Task: estimate the HISS result for the chalcopyrite MgSnSb2 (110) surface (6.9 Å thin film).
Answer: CBM depth below vacuum 4.61 eV

Task: estimate the LAK result for the barium tellurate (001) surface in P21/c, #14 (20.3 Å thin film) (remark: doubtful: it includes the strain energy of another functional's geometry).
Answer: E_surf 0.54 J m⁻²

Task: estimate the r²SCAN+D3(BJ) result for Zn substituting for Si in CdI2-type SiS2 in P-3m1 (1 in 9).
Answer: a-axis length 3.279 Å, c-axis length 5.824 Å, mean distance between the dopant and its 6 nearest neighbours 2.419 Å and per-atom volume change ΔV/V0 0.179 %

Task: estimate the HSE06 hybrid DFT result for the In2Ga2N3As (010) surface in Cm, #8 (5.1 Å thin film).
Answer: theoretical lowest direct band-gap energy E_dir 1.265 eV

Q: What does HSE06 hybrid DFT give for gold substituting for palladium (Au_Pd) in PdCuIn4 in I422, #97 (25% Au-doped)?
A: The DOS near EF (about ±0.4 eV) is 0.337 states/eV per atom.

Q: What does DFT (PBEsol) give for the Rb2AgCl7 (010) surface in C2/m, #12 (13.7 Å thin film)?
A: The CBM depth below vacuum is 6.09 eV.

Task: estimate the DFT (PBEsol) result for ScAu5 in C2/m, #12.
Answer: DOS near EF (about ±0.2 eV) 0.393 states/eV per atom, G_VRH 30.15 GPa, aggregate Young's modulus Y (VRH) 84.91 GPa, Voigt-Reuss-Hill Poisson ratio ν_VRH 0.408, vL (polycrystal) 3.436 km/s and transverse sound velocity vt of the polycrystalline aggregate 1.353 km/s

Task: estimate the r²SCAN+SOC result for Rh2ZnPdBi8 in I4/mmm, #139.
Answer: mean atomic volume 26.3 Å^3/atom

Task: estimate the r2SCAN meta-GGA result for Ni substituting for Mn in Rb2MnF4 in C2/m (1 in 4).
Answer: ΔE_sub 1.87 eV

Q: What does HISS give for ScPd5Te in P4/mmm, #123?
A: The DOS near EF (about ±0.4 eV) is 0.246 states/eV per atom.

Task: estimate the HSE06 hybrid DFT result for silicon substituting for indium (Si_In) (site 1 of 2) in InAlN2 in Pmm2, #25 (1 in every 12 substituted).
Answer: theoretical max. energy gap near EF 1.997 eV and theoretical gap between the highest occupied and lowest unoccupied levels 0.000 eV
In the lab, Al0.5In0.5N (alloy, wurtzite, P63mc) shows an optical gap of 2.56 eV (film, sputtered on sapphire, degenerate n-type 10^20-10^21 cm-3, Burstein-Moss shifted).

Q: What does HSEsol give for the (001) surface of Ni4ZnO5 in Immm (21.9 Å film) (remark: not the ground state; doubtful: this k-mesh is coarse for a metal)?
A: The CBM depth below vacuum is 3.33 eV.